At the r2SCAN level, the palladium copper germanide PdCu6Ge2 (Immm, no. 71) shows a width of the hyperbolic region of 0.00 eV and an average imaginary part of the interband relative permittivity (800–2500 nm) of 49.